[r²SCAN+rVV10] zinc- and silicon-codoped wurtzite AlN, with 8.33% and 8.33% of cation sites occupied, respectively, -1% biaxially strained (0001) film, disorder represented by a single Al40Zn4Si4N48 SQS, concerted polarization flip through the flat-layered hexagonal structure (remark: this method missed its lab check; real films switch at far lower fields): intrinsic coercive field from the path's steepest slope (forward) = 42.9 MV/cm, intrinsic coercive field from the path's steepest slope (backward) = 43.1 MV/cm
[harmonic transition-state theory on rev-vdW-DF2] dissociation of adsorbed HCHO into CH2* and O* on Si-terminated t-MoSi2(112) (tetragonal) (remark: this method missed its lab check on barriers; the surface itself rearranges): log10 of the forward rate constant in s⁻¹ (200 °C) = 4.6, log10 of the forward rate constant in s⁻¹ (300 °C) = 6.1, log10 of the forward rate constant in s⁻¹ (400 °C) = 7.2, log10 of the backward rate constant in s⁻¹ (300 °C, per site at unit coverages) = -1.5, log10 of the reaction probability per collision from the gas (300 °C) = 0.0
[r²SCAN+rVV10] bare TiN(100), reaction [C4H7O]* + Mo(cht)(CO)3 → [C4H7O]Mo(cht)(CO)2* + CO (Mo(cht)(CO)3 = tricarbonyl(cycloheptatriene)molybdenum) at a full inhibitor layer of butanal (bound by butanal → C4H7O* + ½ H2; 5.6 per nm²), 1.78 nm² cell (remark: not checked against measurements; a spectator ligand has slipped on or left its metal): transition-state energy (relative to the separated reactants) = 2.39 eV, reaction energy (from the separated reactants to the adsorbed products) = 1.92 eV, reaction energy (from the separated reactants to the separated products) = 2.00 eV
[HSE06 on r²SCAN geometries] amorphous InGaZnO4 (cooled at 3 K/ps), O atom (bonded to 1 In, 2 Ga and 1 Zn; 4.00 Å from the defect) at interstitial H (charge -1; as a hydroxyl; nearest metals Zn at 2.2 Å, In at 2.6 Å, Ga at 2.6 Å, In at 2.7 Å and In at 2.8 Å) (remark: such values missed their lab check; a learned potential made the glass; metals trap two of the electrons, and in HSE06 such forms are almost never as stable as charge +1; includes a lasting rearrangement of the glass): quadrupole coupling C_Q of ¹⁷O = -2.35 MHz
[LDA on r²SCAN+rVV10 geometries] isolated slab with 6 metal-atom layers built from bulk ferroelectric Pca21 HfO2 in the (001) orientation, polar c direction, ε∥ = -3% (biaxial), each 25 Å² cell carrying 1 extra OH⁻ on its positive surface and 1 extra H⁺ on its negative surface (remark: not checked against measurements): surface energy (mean of both faces, relative to the equally strained crystal and free H2O at 0 K) = 1.4 J/m², energy relative to the bulk monoclinic (P21/c) phase without strain and free H2O at 0 K = 452.8 meV per cation, energy of the equally strained crystal that it was cut from relative to the bulk monoclinic (P21/c) phase without strain = 100.3 meV per cation
[GGA-PBEsol] Ru self-diffusion along the coincidence interface of Ru(0001) with β-Si3N4(0001), matched at 25:3 surface cells, rotated by 30°, Si3N4 strained by 2.6% and 2.6% (remark: the same calculation in r2SCAN missed its lab check; an idealized interface): formation energy of the Ru vacancy = 1.15 eV, formation energy of the Ru self-interstitial = 1.83 eV
[r²SCAN ΔSCF] amorphous 1:2:1 indium-gallium-zinc oxide, Ga atom (with a share of the trapped electrons; neighbours O at 1.85, 1.87 and 1.95 Å; nearest metal In at 2.56 Å; 1.63 Å from the defect) at an O vacancy (charge 0; the missing O was bonded to 1 In, 2 Ga and 1 Zn; nearest metals Ga at 1.6 Å, In at 1.7 Å, Ga at 2.1 Å, Zn at 2.5 Å and Zn at 3.6 Å) (remark: not checked against measurements; a learned potential made the glass): core-level Ga 2p binding-energy shift (relative to its element's mean in the defect-free film) = -0.71 eV
[HSE06-D3(BJ)//r²SCAN+rVV10] amorphous Al2O3 with 7.2 OH per nm², reaction WF6 → WF5* + F*, 1.11 nm² cell (remark: not checked against measurements; one patch of a glass that a learned potential made; other bonds change too; the slab has a lower form): reaction energy (from the separated reactants to the adsorbed products) = -1.66 eV
[HSE] 4H-SiC, missing Si atom neighboring the H interstitial, 4H polytype, charge -1, spin 1, on the hexagonal site of Si, about C3v symmetry, nucleus: C with 4 Si at 1.88 to 1.90 Å, 2.97 Å from the atom with the most spin, mean of 3 alike: principal ¹³C hyperfine value (smallest in size) = 3.26 MHz, principal ¹³C hyperfine value (middle in size) = 3.37 MHz, principal ¹³C hyperfine value (largest in size) = 7.18 MHz, core-polarization part of the isotropic ¹³C hyperfine coupling = -1.21 MHz
[RPBE on rescaled r²SCAN geometries] W (Im-3m), free-standing 1.19 nm diameter [111] nanowire, 19 atoms/cell, 300 K, I ∥ wire axis (remark: not checked against measurements): ballistic conductance (Fermi level shifted by -0.2 eV) = 16.9 G₀, ballistic conductance (Fermi level shifted by -0.1 eV) = 16.5 G₀, ballistic conductance (Fermi level shifted by +0.1 eV) = 16.3 G₀, ballistic conductance (Fermi level shifted by +0.2 eV) = 14.4 G₀
[r²SCAN+rVV10//rev-vdW-DF2] reaction W((CH3)3CN)* → W* + (CH3)3CN* on Si-terminated tetragonal WSi2(112) (remark: the same calculation in rev-vdW-DF2 missed its lab check; no saddle was found on the path): energy of the proposed path's top above the adsorbed reactant = 1.33 eV
[HISS] substitutional N on the O site in amorphous In-Ga-O (In:Ga = 1:5), O site originally coordinated by two Ga at 1.87 and 1.94 Å and one In at 2.16 Å (remark: a learned potential made the glass; not checked against measurements, and a related check on crystals missed; one site in one model; includes a lasting rearrangement of the glass): transition level below conduction band (+1/-1) = 1.77 eV, transition level above valence band (+1/-1) = 2.35 eV
[GGA-PBEsol] β-Si3N4(0001) surface terminated with 6.0 NH2 and 6.0 NH per nm², band of the rock of NH2 bonded to Si (the higher in wavenumber of 2 such; 4 modes per cell) at the reacting site after the step N-H* + MoF6 → N-MoF5* + HF, supercell cross-section 1.5 nm² (remark: not checked against measurements; the product may have lower forms): infrared intensity (per cell, field normal to the surface) = 20 km/mol
[rev-vdW-DF2//r²SCAN+rVV10] α-cristobalite SiO2(101) with 4.9 single silanols per nm², reaction O-Ru(EtCp)* + N2H4 → O-Ru(NHNH2)* + EtCpH (co-reactant's ligand exchange; following O-H* + Ru(EtCp)(dmpd) → O-Ru(EtCp)* + Hdmpd; the grafted Ru is bonded to one O and one OH of the surface; dmpd = 2,4-dimethylpentadienyl), 1.63 nm² cell (remark: r2SCAN+rVV10 missed its lab check on barriers; a spin crossing wasn't calculated; the reference surface relaxed to a lower form): activation barrier (from the adsorbed state) = 1.55 eV, transition-state energy (relative to the separated reactants) = 0.09 eV, reverse barrier (from an intermediate) = 0.97 eV, overall barrier (largest rise from any state to a later one, desorption included) = 3.86 eV
[HSE06 on r²SCAN geometries] amorphous 1:3:2 indium-gallium-zinc oxide, Ga atom (neighbours O at 1.87, 1.91 and 1.92 Å; H at 1.62 Å; nearest metal Zn at 2.88 Å; 1.62 Å from the defect) at an O vacancy holding one H (charge +1; as H on metal; the missing O was bonded to 1 Ga and 3 Zn; nearest metals Ga at 1.7 Å, Zn at 2.1 Å, Zn at 2.1 Å, Zn at 2.3 Å and Ga at 3.0 Å) (remark: such values missed their lab check; a learned potential made the glass): quadrupole coupling C_Q of ⁷¹Ga = -9.7 MHz, field-gradient asymmetry η = 0.79
[HSE06 on r²SCAN+rVV10 geometries] Gd-doped wurtzite Al0.83Sc0.17N with Gd on 8.33% of cation sites, cell relaxed to zero stress, single Al36Sc8Gd4N48 SQS, all units switched together via the layered hexagonal phase (remark: not checked against measurements): switching barrier = 167.5 meV per formula unit
[PBEsol on HSE06 geometries] monoclinic ZrO2 (P2_1/c), substitutional F impurity at the O site neighboring a missing O atom, charge 0, spin 1/2, on the O site with 4 Zr at a mean 2.21 Å and the O site with 3 Zr at a mean 2.09 Å, about C1 symmetry, nucleus: Zr with 7 O at 2.04 to 2.29 Å, 5.81 Å from the atom with the most spin: net spin on the atom (in its Voronoi cell) = 0.013 electrons
[PBEsol ΔSCF on r²SCAN+rVV10 geometries] bare Ru(0001), F atom (bonded to S; one of 2 alike) of intact adsorbed SF4, coverage 0.99 per nm² (remark: its lab check passed, but had no case like this; at best metastable, as a reacted form is lower): core-level F 1s binding energy (from the Fermi level, calibrated to one measured line) = 684.46 eV
[PBEsol on rescaled r²SCAN geometries] RuAl (Pm-3m), free-standing 1.81 nm thick (111) film, conduction along [10-1] at 300 K, 21 layers of atoms, each face ending in aluminum (remark: not checked against measurements): ballistic conductance per width = 18.9 G₀/nm, ballistic conductance per cross-sectional area = 0.813 ×10¹⁵ S/m², ratio to the bulk's ballistic conductance per area = 0.593, ratio to the bulk's conductivity (at the same constant relaxation time) = 0.329
[r²SCAN+rVV10] H-covered Si(100)-p(2×1) with all dimers doubly occupied (one H per dimer Si), O atom (in C5H3F6O2; bonded to C, and to Si of the surface; accepting an H bond from O) of reacted hexafluoroacetylacetone (enol) (turned into C5H3F6O2 (with H from the slab, on Si)), 0.85 nm⁻² coverage (remark: other products may be lower): bond length O-C = 1.42 Å, bond length O-Si (to the surface) = 1.68 Å, hydrogen-bond length from H to its acceptor (accepted from O) = 1.82 Å, height above the adsorbate-free surface's top heavy atom = 1.6 Å
[scalar-relativistic MP2] isolated Zn⁰–Pt⁰ atom pair, lowest-lying state found, measured from the free-atom dissociation limit (remark: not checked against measurements; lacks spin-orbit coupling, which matters here; less sure, as one determinant describes the pair poorly): interaction energy (2.2 Å apart) = -1.718 eV
[DFT-LDA] rutile TiO2 with 2 N_O + 1 V_O per 16 f.u., energetically most favorable arrangement found, stress-free monoclinic cell (Cm), referred to ideal rutile axes with a ≤ b (remark: the same calculation in PBEsol on the r2SCAN+rVV10 structure missed its lab check): optical permittivity along a = 7.24, optical permittivity along b = 7.24, optical permittivity along c = 8.67
[r²SCAN ΔSCF on r²SCAN+rVV10 geometries] adsorbate-free Cu (100) facet, C atom (in C2H6N; bonded to 3 H and N; one of 2 alike) of the adsorbed product of the step SiMe3(NMe2) → SiMe3* + NMe2*, 0.99 nm⁻² coverage (remark: its lab check passed, but had no case like this; the product may have lower forms): core-level C 1s binding energy (from the Fermi level, calibrated to one measured line) = 285.01 eV
[GGA-PBEsol] perovskite SrTiO3 supercell of 8 formula units with 2 Ti replaced by Al and 1 O removed, lowest arrangement found, stress-free, space group Amm2, pseudocubic axes a ≤ b ≤ c, single domain at 0 K and fixed strain (remark: the same calculation in r2SCAN+rVV10 missed its lab check; a very soft mode makes the permittivity uncertain along one axis; functionals disagree over twofold along one direction; the cell is polar, so this may be a frozen ferroelectric's response; omits the quantum motion that keeps real SrTiO3 non-polar): lowest principal static permittivity = 94.1, middle principal static permittivity = 107, highest principal static permittivity = 3000